Calculated properties

compound & space group & system & theory & remark & result \\
\hline
cubic Cu$_3$Sn & Pm$\bar{3}$m & (111) surface, t$_{film}$ = 8.8 Å & DFT-PBEsol & - & density of states within about 0.2 eV of the Fermi level 0.437 states/eV per atom \\
tetragonal Cu$_4$Al & I4/m & (100) surface, t$_{film}$ = 8.6 Å & N12 & - & density of states within about 0.2 eV of the Fermi level 0.261 states/eV per atom \\
monoclinic Ni$_7$In$_3$ & C2/m & - & DFT-HSE06 & - & density of states within about 0.2 eV of the Fermi level 0.317 states/eV per atom \\
monoclinic MgCoZn$_{12}$ & C2/m & (110) surface, t$_{film}$ = 11.7 Å & DFT-r2SCAN & - & density of states within about 0.2 eV of the Fermi level 0.294 states/eV per atom \\
tetragonal SrHfPt & P4/nmm & (100) surface, t$_{film}$ = 7.0 Å & DFT-HSE06 & - & density of states within about 0.2 eV of the Fermi level 0.599 states/eV per atom \\
LaZn2In & - & (001) film, about 8 Å thick (on the ordered crystal's own axes), with Cd for the outermost In & DFT-PBEsol & - & density of states within about 0.2 eV of the Fermi level 0.730 states/eV per atom \\
tetragonal V$_7$Pt & I4/mmm & (100) surface, t$_{film}$ = 10.5 Å & r2SCAN+SOC & - & density of states within about 0.2 eV of the Fermi level 0.922 states/eV per atom \\
BaAg5Zn2 & Immm & (010) surface, 3.8 Å film & DFT-r2SCAN & doubtful & density of states within about 0.2 eV of the Fermi level 0.636 states/eV per atom \\
tetragonal ThCo$_2$P$_2$ & P4/nmm & (100) surface, t$_{film}$ = 8.0 Å & DFT-PBEsol & - & density of states within about 0.2 eV of the Fermi level 0.737 states/eV per atom; largest spin moment on one atom 0.000 μB \\
orthorhombic Ti$_3$Rh & Cmcm & (001) surface, t$_{film}$ = 4.4 Å & DFT-HSE06 & - & density of states within about 0.2 eV of the Fermi level 0.863 states/eV per atom \\
rhombohedral LaYGeSe & R3m & - & WC & - & density of states within about 0.2 eV of the Fermi level 0.272 states/eV per atom; mean Fermi velocity 3.600 10⁵ m/s \\
tetragonal Ta$_2$RuPt & I4/mmm & (100) surface, t$_{film}$ = 6.1 Å & HISS+SOC & - & density of states within about 0.2 eV of the Fermi level 0.674 states/eV per atom \\
hexagonal Sc$_4$GaC$_2$Bi & P$\bar{6}$m2 & (11$\bar{2}$0) surface, t$_{film}$ = 5.0 Å & DFT-r2SCAN & - & density of states within about 0.2 eV of the Fermi level 0.294 states/eV per atom \\
Heusler YAu$_2$In & - & - & DFT-HSE06 & - & density of states within about 0.2 eV of the Fermi level 0.347 states/eV per atom; mean Fermi velocity 9.831 10⁵ m/s \\
Nb5Ga3 & I4/mcm & (101) surface, 11.3 Å film & DFT-HSE06 & - & density of states within about 0.2 eV of the Fermi level 0.621 states/eV per atom \\
LaNiAl4Ge2 & R-3m & (10-10) surface, 5.9 Å film & DFT-r2SCAN & - & density of states within about 0.2 eV of the Fermi level 0.471 states/eV per atom \\
monoclinic Mg$_8$Pt$_2$Ni & C2/m & (110) surface, t$_{film}$ = 4.3 Å & WC & - & density of states within about 0.2 eV of the Fermi level 0.441 states/eV per atom \\
Ba$_2$Zn & - & thin (110)-oriented layer, thickness t ≈ 12 Å & DFT-HSE06 & - & density of states within about 0.2 eV of the Fermi level 0.838 states/eV per atom \\
AuIn$_8$Bi$_2$ & - & thin (100)-oriented layer, thickness ≈ 8 Å, indices referred to the ordered cell, Sn substituted for the outermost In & PBEsol+D3(BJ) & doubtful & density of states within about 0.2 eV of the Fermi level 0.703 states/eV per atom \\
rhombohedral InBP$_2$ & R3m & (11$\bar{2}$0) surface, t$_{film}$ = 5.4 Å & DFT-r2SCAN & - & density of states within about 0.2 eV of the Fermi level 0.240 states/eV per atom \\
hexagonal WRuB$_4$ & P$\bar{6}$m2 & (11$\bar{2}$0) surface, t$_{film}$ = 8.7 Å & DFT-r2SCAN & - & density of states within about 0.2 eV of the Fermi level 0.396 states/eV per atom \\
orthorhombic CrCo$_2$ & Cmcm & (010) surface, t$_{film}$ = 12.8 Å & DFT-r2SCAN & doubtful & density of states within about 0.2 eV of the Fermi level 0.957 states/eV per atom; spin polarisation near the Fermi level -23.09 %; largest spin moment on one atom 2.003 μB \\
rhombohedral Pd$_2$AuBi$_4$ & R$\bar{3}$m & (10$\bar{1}$1) surface, t$_{film}$ = 7.8 Å & DFT-PBEsol & - & density of states within about 0.2 eV of the Fermi level 0.369 states/eV per atom \\
trigonal CaZn$_2$Sb$_2$ & P$\bar{3}$m1 & - & DFT (LDA) & - & density of states within about 0.2 eV of the Fermi level 0.045 states/eV per atom \\